DFT results

According to the study of a defect (r2SCAN+rVV10, against HSE06's band edges), a silicon-on-tellurium substitution in AgMg2InTe4 (space group I-42m, no. 121) has a defect formation energy at mid-gap under the most favorable growth conditions of 3.12 eV. According to the study of a defect (r2SCAN, against HSE06's band edges), V on Mo's site in Zn2Mo3O8 (space group P63mc) has a defect formation energy at mid-gap under the most favorable growth conditions of 0.57 eV. At the the study of a defect (r2SCAN, against HSE06's band edges, with one trapped carrier's self-interaction removed) level, P on Se's site in CdBe2Se3 (space group Fdd2) shows a defect formation energy at mid-gap under the most favorable growth conditions of 0.30 eV and a defect formation energy at mid-gap on the lowest-energy site under the most favorable growth conditions of 0.26 eV. According to the study of a defect (r2SCAN, against HSE06's band edges), an interstitial silver atom in Ca5Zr3F22 (space group P21212, no. 18) has a defect formation energy at mid-gap under the most favorable growth conditions of 2.47 eV and a silver interstitial defect formation energy relative to the pure element, with the Fermi level at midgap of 2.47 eV. At the the study of a defect (r2SCAN, against HSE06's band edges) level, interstitial oxygen in Sr6Si2O (space group P21/c, no. 14) shows a defect formation energy at mid-gap under the most favorable growth conditions of -0.38 eV and an interstitial formation energy at mid-gap (elemental reference) of -6.43 eV. According to the study of a defect (r2SCAN+rVV10, against HSE06's band edges), a cadmium-on-gallium substitution in δ-GaSe (space group P63mc, no. 186) has a defect formation energy at mid-gap under the most favorable growth conditions of 0.38 eV. At the the study of a defect (r2SCAN+rVV10, against HSE06's band edges, with one trapped carrier's self-interaction removed) level, Sb on Te's site in Zn5Te4Se (space group P3m1) shows a defect formation energy at mid-gap under the most favorable growth conditions of 0.59 eV. At the the study of a defect (r2SCAN, against HSE06's band edges, with one trapped carrier's self-interaction removed) level, interstitial O in La3BiO6 (space group R-3) shows a defect formation energy at mid-gap under the most favorable growth conditions of -1.90 eV and an interstitial formation energy at mid-gap (elemental reference) of -3.01 eV. At the the study of a defect (r2SCAN, against HSE06's band edges) level, an interstitial nickel atom in PdSe2 (space group C2/c, no. 15) shows a defect formation energy at mid-gap under the most favorable growth conditions of 0.96 eV and an interstitial formation energy at mid-gap (elemental reference) of 0.34 eV. At the the study of a defect (r2SCAN, against HSE06's band edges, with one trapped carrier's self-interaction removed) level, a gallium-on-germanium substitution in scheelite HfGeO4 shows a defect formation energy at mid-gap under the most favorable growth conditions of -0.26 eV. At the the study of a defect (r2SCAN+rVV10, against HSE06's band edges) level, an interstitial carbon atom in MgHgTe2 (space group R3m, no. 160) shows a defect formation energy at mid-gap under the most favorable growth conditions of 4.80 eV and an interstitial formation energy at mid-gap (elemental reference) of 4.80 eV. At the the study of a defect (r2SCAN+rVV10, against HSE06's band edges) level, an interstitial zinc atom in AuO (space group C2/m, no. 12) shows a defect formation energy at mid-gap under the most favorable growth conditions of 2.34 eV and an interstitial formation energy at mid-gap (elemental reference) of -1.01 eV. According to the study of a defect (r2SCAN, against HSE06's band edges), Nb on Cu's site in Cu2GeTeS2 (space group Imm2) has a defect formation energy at mid-gap under the most favorable growth conditions of 3.05 eV. At the the study of a defect (r2SCAN, against HSE06's band edges) level, an interstitial phosphorus atom in InAlN2 (space group Pmc21, no. 26) shows a defect formation energy at mid-gap under the most favorable growth conditions of 4.74 eV and an interstitial formation energy at mid-gap (elemental reference) of 3.43 eV. At the the study of a defect (r2SCAN, against HSE06's band edges) level, a titanium-on-bismuth substitution in Ba2ErBiO6 (space group C2/m, no. 12) shows a defect formation energy at mid-gap under the most favorable growth conditions of 0.55 eV. According to the study of a defect (r2SCAN, against HSE06's band edges), a vanadium-on-gallium substitution in Sr5Ga6O14 (space group P21/c, no. 14) has a defect formation energy at mid-gap under the most favorable growth conditions of 0.08 eV. According to the study of a defect (r2SCAN, against HSE06's band edges), interstitial Fe in Hf7SiO16 (space group P1) has a defect formation energy at mid-gap under the most favorable growth conditions of 2.10 eV and an interstitial formation energy at mid-gap (elemental reference) of 2.10 eV. According to the study of a defect (r2SCAN+rVV10, against HSE06's band edges, with one trapped carrier's self-interaction removed), an antimony-on-selenium substitution in Mg2HgSe3 (space group Cc, no. 9) has a defect formation energy at mid-gap under the most favorable growth conditions of 1.89 eV. According to the study of a defect (r2SCAN, against HSE06's band edges), an interstitial nickel atom in Cu2CdGeTe2S2 (space group C2, no. 5) has a defect formation energy at mid-gap under the most favorable growth conditions of 1.73 eV and an interstitial formation energy at mid-gap (elemental reference) of 1.19 eV. At the the study of a defect (r2SCAN, against HSE06's band edges) level, a magnesium-on-indium substitution in orthorhombic AgInS2 shows a defect formation energy at mid-gap under the most favorable growth conditions of 0.46 eV. At the the study of a defect (r2SCAN, against HSE06's band edges) level, an interstitial silver atom in Mg2SnGeN4 (space group Pmn21, no. 31) shows a defect formation energy at mid-gap under the most favorable growth conditions of 4.02 eV and an interstitial formation energy at mid-gap (elemental reference) of 4.02 eV. At the the study of a defect (r2SCAN+rVV10, against HSE06's band edges, with one trapped carrier's self-interaction removed) level, an aluminum-on-silicon substitution in Ba3SiS5 (space group Pnma, no. 62) shows a defect formation energy at mid-gap under the most favorable growth conditions of -0.80 eV. At the the study of a defect (r2SCAN, against HSE06's band edges) level, an interstitial phosphorus atom in Gd2S3-type Y2O3 shows a defect formation energy at mid-gap under the most favorable growth conditions of 0.86 eV and an interstitial formation energy at mid-gap (elemental reference) of 0.52 eV. According to the study of a defect (r2SCAN, against HSE06's band edges), a lithium-on-magnesium substitution in antifluorite Mg2Ge has a defect formation energy at mid-gap under the most favorable growth conditions of 0.01 eV. At the the study of a defect (r2SCAN, against HSE06's band edges) level, interstitial Ag in orthorhombic Y2TiO5 (space group Pnma) shows a defect formation energy at mid-gap under the most favorable growth conditions of 2.03 eV and a silver interstitial defect formation energy relative to the pure element, with the Fermi level at midgap of 2.03 eV. At the the study of a defect (r2SCAN+rVV10, against HSE06's band edges) level, Pd on Cu's site in Cu2InAlTe4 (space group I-4) shows a defect formation energy at mid-gap under the most favorable growth conditions of 1.08 eV. At the the study of a defect (r2SCAN+rVV10, against HSE06's band edges) level, Co on Ga's site in Ag2Ga2Te3S (space group C2) shows a defect formation energy at mid-gap under the most favorable growth conditions of 0.50 eV and a defect formation energy at mid-gap on the lowest-energy site under the most favorable growth conditions of 0.50 eV. According to the study of a defect (r2SCAN, against HSE06's band edges, with one trapped carrier's self-interaction removed), a scandium-on-silicon substitution in Zn2SiO4-I has a defect formation energy at mid-gap under the most favorable growth conditions of 2.56 eV. At the the study of a defect (r2SCAN+rVV10, against HSE06's band edges) level, a sodium-on-cadmium substitution in CdZn2Se3 (space group Cc, no. 9) shows a defect formation energy at mid-gap under the most favorable growth conditions of 0.50 eV and a defect formation energy at mid-gap on the lowest-energy site under the most favorable growth conditions of 0.50 eV. At the the study of a defect (r2SCAN, against HSE06's band edges) level, Ni on B's site in BN (space group F-43m) shows a defect formation energy at mid-gap under the most favorable growth conditions of 5.40 eV. According to the study of a defect (r2SCAN, against HSE06's band edges, with one trapped carrier's self-interaction removed), Al on Ti's site in Sr4Ti3O10 (space group I4/mmm) has a defect formation energy at mid-gap under the most favorable growth conditions of -0.20 eV. At the the study of a defect (r2SCAN, against HSE06's band edges) level, a lead-on-bismuth substitution in Bi12SnO20 (space group I23, no. 197) shows a defect formation energy at mid-gap under the most favorable growth conditions of 0.35 eV.